Simulation summary

crystal; space group; functional; result
Sb2F5; C2; PET-MAD, harmonic, on a structure that the potential relaxed and DFT didn't; "wavenumber of the lowest-lying q = 0 optical phonon computed with an ML potential (negative for an unstable mode) 10 cm-1; maximum phonon frequency at Γ from a machine-learned interatomic potential (no NAC) 569 cm-1; lowest cell-doubling zone-boundary phonon frequency (MLIP, imaginary modes shown as negative) -25 cm-1; frequency of the most unstable phonon mode with a machine-learned interatomic potential (negative, or 0 if all modes are stable) -25 cm-1; maximum phonon frequency (machine-learning potential) 595 cm-1"
IrVO3; Pm; PET-OMat, harmonic, on a structure that the potential relaxed and DFT didn't; "wavenumber of the lowest-lying q = 0 optical phonon computed with an ML potential (negative for an unstable mode) 19 cm-1; maximum phonon frequency at Γ from a machine-learned interatomic potential (no NAC) 782 cm-1; lowest cell-doubling zone-boundary phonon frequency (MLIP, imaginary modes shown as negative) -49 cm-1; frequency of the most unstable phonon mode with a machine-learned interatomic potential (negative, or 0 if all modes are stable) -49 cm-1; maximum phonon frequency (machine-learning potential) 784 cm-1"
La3Si3Sb; Cmcm; PET-MAD, harmonic, on a structure that the potential relaxed and DFT didn't; "wavenumber of the lowest-lying q = 0 optical phonon computed with an ML potential (negative for an unstable mode) 31 cm-1; maximum phonon frequency at Γ from a machine-learned interatomic potential (no NAC) 392 cm-1; lowest cell-doubling zone-boundary phonon frequency (MLIP, imaginary modes shown as negative) 17 cm-1; frequency of the most unstable phonon mode with a machine-learned interatomic potential (negative, or 0 if all modes are stable) 0 cm-1; maximum phonon frequency (machine-learning potential) 392 cm-1; mean phonon frequency ⟨ω⟩ (MLIP) 145 cm-1"
Sr2FeAuS4; Pmc2_1; PET-OMat, harmonic, on a structure that the potential relaxed and DFT didn't; "wavenumber of the lowest-lying q = 0 optical phonon computed with an ML potential (negative for an unstable mode) 22 cm-1; maximum phonon frequency at Γ from a machine-learned interatomic potential (no NAC) 381 cm-1; lowest cell-doubling zone-boundary phonon frequency (MLIP, imaginary modes shown as negative) 10 cm-1; frequency of the most unstable phonon mode with a machine-learned interatomic potential (negative, or 0 if all modes are stable) 0 cm-1; maximum phonon frequency (machine-learning potential) 381 cm-1; mean phonon frequency ⟨ω⟩ (MLIP) 156 cm-1"